First-principles data

We ran HSE on the O_{As}–Ga_{As} center in zincblende GaAs [No. 216] (ground-state structure at each charge state q) (remark: the spin is unsure; it may have changed its form) and found that its charge transition level ε(+1/0) relative to the VBM at +2% biaxial strain in the (001) plane, most favorable defect orientation is 0.267 eV and its (+1/0) charge transition level above the VBM at -1% strain under uniaxial stress along [110], most favorable defect orientation is 0.310 eV.